PET-OMat-S (machine-learned potential) gives orthorhombic La4Pt2CuAg5 [#42] (remark: doubtful: the cell and its end members may not have kept one structure) an energy relative to the composition-weighted average of La2PtCu3 and La2PtAg3 in their Pmm2 forms of 16.88 meV atom⁻¹.